compound & symmetry & system & functional & result \\
\hline
CoPbH3 & Cmcm & - & r2SCAN+rVV10 & density of states within about 0.2 eV of the Fermi level 0.264 states/eV per atom; spin polarisation near the Fermi level -59.69 % \\
TiZrSi$_{2}$ & Pmc2$_{1}$ & +2% uniaxial strain along [100] & LDA & lattice constant a 3.752 Å; lattice constant b 5.098 Å; lattice constant c 6.641 Å; density 5.105 g/cm³; mean distance to the nearest neighbour 2.530 Å; shortest distance from Zr to its first shell of neighbours 2.615 Å \\
BAlP$_{2}$ & P-4m2 & - & MACE-MPA-0 (machine-learned potential) & lowest optical phonon at the zone centre (negative if imaginary) 162.5 cm⁻¹ \\
L12 Cu$_{3}$Pt & - & - & revTPSS & density of states within about 0.2 eV of the Fermi level 0.456 states/eV per atom \\